Computed values

Calculations on HfSnS2Se2 (Pm, #6) with PET-OMat-S+D3(BJ) (machine-learned potential) yield a GH of 18.47 GPa, a Young's modulus (Voigt–Reuss–Hill average) of 47.30 GPa and a ν (Hill average) of 0.280.
Calculations on ordered Hf0.8Ti0.2C (C2/m, #12) with PET-MAD-S 1.6 (machine-learned potential) yield a GH of 176.3 GPa and a Young's modulus (Voigt–Reuss–Hill average) of 417.9 GPa.
Calculations on Au3Ag2Cu7 (P-4m2) with PET-OMat-S (machine-learned potential) yield a GH of 31.95 GPa, a Young's modulus (Voigt–Reuss–Hill average) of 88.49 GPa, a C11 of 148.9 GPa, a C12 of 124.3 GPa, a C13 of 111.3 GPa and a C33 of 162.3 GPa.
With PET-MAD-S 1.6 (machine-learned potential), we obtain for Ag2Al5 (R-3m) a GH of 31.61 GPa, a Young's modulus (Voigt–Reuss–Hill average) of 84.64 GPa, a C11 of 133.2 GPa, a C12 of 63.84 GPa, a C13 of 63.23 GPa and a C33 of 141.7 GPa.